DFT results

compound  symmetry  system  method  remark  result  experiment
ScPbPBr2  P-6m2  external pressure of 3 GPa  rVV10  -  lowest ω_opt(Γ) (< 0 if imaginary) -135.9 cm^-1  -
Zr2WMo3N6  P3m1  +2% biaxial strain in the (11-20) plane, other dimensions held  DFT (r2SCAN)  -  average nearest-neighbor distance 2.218 Å; minimum first-shell distance around N 2.184 Å; maximum distance from N to its first-shell neighbors 2.380 Å  -
Sr2SnHfO6  P4/mmm  -  DFT (PBEsol)  -  volume per atom 13.6 Å3/atom  -
cubic BaCl2  Fm-3m  -0.75% uniaxial strain along [001]  DFT (PBE)  -  energy relative to the unstrained structure 0.296 meV atom⁻¹; uniaxial stress σ (positive in tension) -0.315 GPa  -
KPbAs  P42/mmc  -  DFT (PBEsol)  -  near-Fermi-level density of states (DOS, window half-width ≈ 0.2 eV) 0.580 states/eV per atom  -
zinc tin nitride  R-3m  with the lattice vectors of ZnGeN2  DFT (PBE)  -  average nearest-neighbor distance 2.141 Å; mean bond length between the Sn site and its 6 nearest neighbours 2.136 Å  -
Ga2AlAs3  P3m1  (0001)-plane biaxial strain: +3%  PET-OMAD-S+D3(BJ) (machine-learned potential)  -  volume per atom 23.1 Å3/atom  -
PbCl2  -  sheet  DFT (PBE)  -  conduction band minimum below the vacuum level 4.27 eV  -
fcc copper  -  -  DFT (PBEsol)  -  near-Fermi-level density of states (DOS, window half-width ≈ 0.2 eV) 0.310 states/eV per atom; mean carrier speed at the Fermi energy 10.70 10⁵ m/s; C11 201.4 GPa; C12 154.6 GPa; C44 91.16 GPa  C11 168.4 GPa (single crystal, 300 K, adiabatic), C12 123 GPa (fcc, single crystal, 298 K), C44 75.7 GPa (single crystal, 298 K)
alpha-quartz SiO2  P3221  -  MACE-MPA-0 (machine-learned potential)  -  C44 52.40 GPa; Poisson's ratio νH in the Hill approximation 0.070; polycrystalline P-wave velocity 6.076 km s⁻¹; transverse sound velocity vt of the polycrystalline aggregate 4.131 km s⁻¹; θD from elastic constants 565.0 K  C44 58.2 GPa (α quartz, single crystal), Poisson's ratio 0.08 (quartz), longitudinal speed of sound 5900 m/s (quartz), transverse speed of sound 3850 m/s (quartz, single crystal, 0° Y-cut thickness shear, constant field), Debye temperature 602 K (hexagonal, from elastic constants, from elastic data)
Ga4Te2SeS  -  isolated sheet  DFT (r2SCAN)  doubtful  valence band maximum below the vacuum level 5.33 eV  -
lead zirconate titanate 50/50  Amm2  +2% strain along the [100] axis, no transverse cell relaxation  PBE0  -  theoretical band gap 3.99 eV  -